First-principles data

formula	space group	case	functional	result
Pt₃Pd₂Cu	P3̄m1, no. 164	-	EAM (force field)	K0 241 GPa
Ge₅H₁₀N₂Te₂	C2/c, no. 15	under 6 GPa pressure	LDA	computed minimum direct energy gap 1.695 eV